Calculated properties

Ta2SiSeTe (P3m1) (-1% uniaxial strain along [1-100]) was studied in r2SCAN+D3(BJ), where its average volume per atom equals 21.4 Å³ per atom.

Within r2SCAN+rVV10, Al2CoCu3Hf2 (P3m1, No. 156) is found to have an average volume per atom of 14.6 Å³ per atom.

HfZr2Ag (P4/mmm) (-2% biaxial strain in the (110) plane) was studied in r2SCAN, where its average volume per atom equals 21.0 Å³ per atom.

zinc-blende BeS (F-43m, No. 216) (+2% biaxial strain in the (001) plane) was studied in SevenNet-l3i5 (machine-learned potential), where its average volume per atom equals 14.8 Å³ per atom.